Calculated properties

Q: What does r2SCAN give for In-doped wurtzite GaN with In on 16.7% of cation sites ((0001) film, -1% epitaxial strain, one Ga40In8N48 SQS supercell, single-domain state) (remark: not checked against measurements)?
A: The piezoelectric constant e33 is 0.71 C/m², the piezoelectric constant e31 is -0.55 C/m², the piezoelectric constant e15 is -0.36 C/m² and the piezoelectric constant e31,f of a clamped film is -0.74 C/m².

Task: estimate the PBEsol result for polar o-HfO2 with 3.12% of the cations replaced by Ba and 1.56% of the O sites left vacant as compensation (Hf31BaO63 SQS (one configuration), (111) film, in-plane strain -3% biaxial, single domain, long axis labelled 1, polarization axis labelled 3 with its sense taken from the fluorite parent) (remark: not checked against measurements).
Answer: piezoelectric constant e33 -2.26 C/m², piezoelectric constant e31 -1.21 C/m², piezoelectric constant e32 -1.94 C/m², piezoelectric constant e15 -0.12 C/m² and piezoelectric constant e24 0.70 C/m²

Q: What does LDA give for polar orthorhombic (Pca21) Hf0.5Zr0.5O2 with Ge on 3.12% of the cation sites and uncompensated vacancies on 3.12% of the O sites (stress-free, one quasi-random Zr16Hf15GeO62 cell, single domain, axis 1 the long one and 3 along the polarization as counted from fluorite) (remark: not checked against measurements)?
A: The piezoelectric constant e33 is -1.71 C/m², the piezoelectric constant e31 is -1.24 C/m², the piezoelectric constant e32 is -1.75 C/m², the piezoelectric constant e15 is -0.16 C/m² and the piezoelectric constant e24 is 0.73 C/m².

Task: estimate the PBEsol result for polar orthorhombic ZrO2 (space group Pca2_1) with 3.12% of the cations replaced by Al and 1.56% of the anions replaced by F (cell and ions relaxed to zero stress, single Zr31AlO63F SQS cell, single-domain state, 1 along the long axis, 3 along P measured from the fluorite phase) (remark: not checked against measurements).
Answer: piezoelectric constant e33 -1.55 C/m², piezoelectric constant e31 -1.78 C/m², piezoelectric constant e32 -1.85 C/m², piezoelectric constant e15 -0.32 C/m² and piezoelectric constant e24 0.76 C/m²

Task: estimate the r2SCAN+rVV10 result for polar o-HfO2 with 6.25% of the cations replaced by Ce (Hf30Ce2O64 SQS (one configuration), (001) film, in-plane strain -3% biaxial, single domain, long axis labelled 1, polarization axis labelled 3 with its sense taken from the fluorite parent) (remark: not checked against measurements; functionals disagree widely).
Answer: piezoelectric constant e33 -0.61 C/m²

Task: estimate the r2SCAN result for wurtzite AlN with B on 12.5% of the cation sites and Y on 12.5% of the cation sites (stress-free, one quasi-random Al36B6Y6N48 cell, single domain) (remark: not checked against measurements).
Answer: piezoelectric constant e33 1.61 C/m², piezoelectric constant e31 -0.60 C/m², piezoelectric constant e15 -0.42 C/m² and piezoelectric constant e31,f of a clamped film -1.28 C/m²

Q: What does HSE06 give for polar orthorhombic Hf0.25Zr0.75O2 (S.G. 29, Pca21), 1.56% O site vacancies, uncompensated (cell and ions relaxed to zero stress, single Zr24Hf8O63 SQS cell, single-domain state, 1 along the long axis, 3 along P measured from the fluorite phase) (remark: not checked against measurements)?
A: The piezoelectric constant e33 is -1.52 C/m², the piezoelectric constant e31 is -1.84 C/m², the piezoelectric constant e32 is -1.66 C/m², the piezoelectric constant e15 is -0.29 C/m² and the piezoelectric constant e24 is 0.62 C/m².

Q: What does PBEsol give for wurtzite Al0.67Sc0.33N with Ca on 6.25% of the cation sites and compensating vacancies on 2.08% of the N sites (stress-free, one quasi-random Al29Sc16Ca3N47 cell, single domain) (remark: not checked against measurements)?
A: The piezoelectric constant e33 is 2.64 C/m², the piezoelectric constant e31 is -0.64 C/m², the piezoelectric constant e15 is -0.33 C/m² and the piezoelectric constant e31,f of a clamped film is -2.42 C/m².

Task: estimate the r2SCAN result for wurtzite AlN with Mg on 33.3% of the cation sites and Ta on 16.7% of the cation sites (stress-free, one quasi-random Al24Mg16Ta8N48 cell, single domain) (remark: not checked against measurements; functionals disagree widely).
Answer: piezoelectric constant e33 2.78 C/m²

Task: estimate the r2SCAN result for wurtzite GaN co-doped with Mg (8.33% of cation sites) and Si (8.33% of cation sites) ((0001) film, -2% epitaxial strain, one Ga40Mg4Si4N48 SQS supercell, single-domain state) (remark: not checked against measurements).
Answer: piezoelectric constant e33 0.50 C/m², piezoelectric constant e31 -0.61 C/m², piezoelectric constant e15 -0.40 C/m² and piezoelectric constant e31,f of a clamped film -0.74 C/m²

Task: estimate the PBEsol result for Be-doped wurtzite Al0.67Sc0.33N with 18.8% cation substitution and compensating N vacancies on 6.25% of N sites (no applied stress, one SQS realization with cell contents Al23Sc16Be9N45, uniformly poled (one domain)) (remark: not checked against measurements).
Answer: piezoelectric constant e33 2.92 C/m², piezoelectric constant e31 -0.62 C/m², piezoelectric constant e15 -0.08 C/m² and piezoelectric constant e31,f of a clamped film -2.86 C/m²

Task: estimate the r2SCAN result for wurtzite GaN co-doped with Zn (8.33% of cation sites) and Ta (4.17% of cation sites) (no applied stress, one SQS realization with cell contents Ga42Zn4Ta2N48, uniformly poled (one domain)) (remark: not checked against measurements).
Answer: piezoelectric constant e33 0.79 C/m², piezoelectric constant e31 -0.38 C/m², piezoelectric constant e15 -0.26 C/m² and piezoelectric constant e31,f of a clamped film -0.60 C/m²

Task: estimate the HSE06 result for wurtzite AlN co-doped with Be (16.7% of cation sites) and Sn (16.7% of cation sites) (no applied stress, one SQS realization with cell contents Al32Be8Sn8N48, uniformly poled (one domain)) (remark: not checked against measurements).
Answer: piezoelectric constant e33 1.41 C/m², piezoelectric constant e31 -0.55 C/m², piezoelectric constant e15 -0.28 C/m² and piezoelectric constant e31,f of a clamped film -0.98 C/m²

Q: What does PBEsol give for polar o-HfO2 with 6.25% of the cations replaced by In and 1.56% of the O sites left vacant as compensation (Hf30In2O63 SQS (one configuration), (001) film, in-plane strain +2% biaxial, single domain, long axis labelled 1, polarization axis labelled 3 with its sense taken from the fluorite parent) (remark: not checked against measurements)?
A: The piezoelectric constant e33 is -1.76 C/m², the piezoelectric constant e31 is -2.62 C/m², the piezoelectric constant e32 is -1.53 C/m², the piezoelectric constant e15 is -0.44 C/m² and the piezoelectric constant e24 is 0.47 C/m².

Task: estimate the r2SCAN result for polar orthorhombic (Pca21) Hf0.5Zr0.5O2 with Gd on 3.12% of the cation sites and Ta on 3.12% of the cation sites (stress-free, one quasi-random Hf15Zr15GdTaO64 cell, single domain, axis 1 the long one and 3 along the polarization as counted from fluorite) (remark: not checked against measurements).
Answer: piezoelectric constant e33 -1.45 C/m², piezoelectric constant e31 -2.06 C/m², piezoelectric constant e32 -1.70 C/m², piezoelectric constant e15 -0.32 C/m² and piezoelectric constant e24 0.69 C/m²

Task: estimate the r2SCAN+rVV10 result for polar o-Hf0.5Zr0.5O2 with 9.38% of the cations replaced by Si (cell and ions relaxed to zero stress, single Zr15Hf14Si3O64 SQS cell, single-domain state, 1 along the long axis, 3 along P measured from the fluorite phase) (remark: not checked against measurements; functionals disagree widely).
Answer: piezoelectric constant e33 -3.33 C/m²

Task: estimate the LDA result for wurtzite GaN co-doped with Be (12.5% of cation sites) and Sn (12.5% of cation sites) (no applied stress, one SQS realization with cell contents Ga36Be6Sn6N48, uniformly poled (one domain)) (remark: not checked against measurements).
Answer: piezoelectric constant e33 0.94 C/m², piezoelectric constant e31 -0.49 C/m², piezoelectric constant e15 -0.32 C/m² and piezoelectric constant e31,f of a clamped film -0.74 C/m²

Task: estimate the r2SCAN+rVV10 result for wurtzite AlN co-doped with Mg (25% of cation sites) and Ta (12.5% of cation sites) ((0001) film, -3% epitaxial strain, one Al30Mg12Ta6N48 SQS supercell, single-domain state) (remark: not checked against measurements).
Answer: piezoelectric constant e33 1.26 C/m², piezoelectric constant e31 -0.70 C/m², piezoelectric constant e15 -0.52 C/m² and piezoelectric constant e31,f of a clamped film -1.16 C/m²

Task: estimate the LDA result for wurtzite GaN co-doped with Ca (16.7% of cation sites) and Ti (16.7% of cation sites) ((0001) film, 0% epitaxial strain, one Ga32Ca8Ti8N48 SQS supercell, single-domain state) (remark: not checked against measurements).
Answer: piezoelectric constant e33 1.28 C/m², piezoelectric constant e31 -0.50 C/m², piezoelectric constant e15 -0.30 C/m² and piezoelectric constant e31,f of a clamped film -1.11 C/m²

Task: estimate the HSE06 result for Mg-doped wurtzite GaN with 18.8% cation substitution and compensating N vacancies on 6.25% of N sites (no applied stress, one SQS realization with cell contents Ga39Mg9N45, uniformly poled (one domain)) (remark: not checked against measurements).
Answer: piezoelectric constant e33 0.90 C/m², piezoelectric constant e31 -0.39 C/m², piezoelectric constant e15 -0.30 C/m² and piezoelectric constant e31,f of a clamped film -0.65 C/m²

Task: estimate the r2SCAN+rVV10 result for polar Pca2₁ HfO2 with anion-site N at 6.25% and charge-compensating O vacancies at 3.12% of the O sites (at zero stress, Hf32O58N4 supercell without domain walls, tensor axes: 1 long axis, 3 along P (P = 0 in fluorite)) (remark: not checked against measurements).
Answer: piezoelectric constant e33 -0.41 C/m², piezoelectric constant e31 -0.42 C/m², piezoelectric constant e32 -0.94 C/m², piezoelectric constant e15 -0.06 C/m² and piezoelectric constant e24 0.94 C/m²

Q: What does r2SCAN+rVV10 give for polar o-ZrO2 with 6.25% of the cations replaced by Ga and 1.56% of the O sites left vacant as compensation (Zr30Ga2O63 SQS (one configuration), (001) film, in-plane strain -2% biaxial, single domain, long axis labelled 1, polarization axis labelled 3 with its sense taken from the fluorite parent) (remark: not checked against measurements; functionals disagree widely)?
A: The piezoelectric constant e33 is -0.50 C/m².

Task: estimate the LDA result for polar o-HfO2 with 3.12% of the cations replaced by Ba and 1.56% of the O sites left vacant as compensation (cell and ions relaxed to zero stress, single Hf31BaO63 SQS cell, single-domain state, 1 along the long axis, 3 along P measured from the fluorite phase) (remark: not checked against measurements).
Answer: piezoelectric constant e33 -1.51 C/m², piezoelectric constant e31 -1.27 C/m², piezoelectric constant e32 -1.54 C/m², piezoelectric constant e15 -0.17 C/m² and piezoelectric constant e24 0.62 C/m²

Task: estimate the LDA result for Y-doped wurtzite Al0.75Sc0.25N with Y on 16.7% of cation sites ((0001) film, 0% epitaxial strain, one Al28Sc12Y8N48 SQS supercell, single-domain state) (remark: not checked against measurements).
Answer: piezoelectric constant e33 2.87 C/m², piezoelectric constant e31 -0.83 C/m², piezoelectric constant e15 -0.32 C/m² and piezoelectric constant e31,f of a clamped film -3.01 C/m²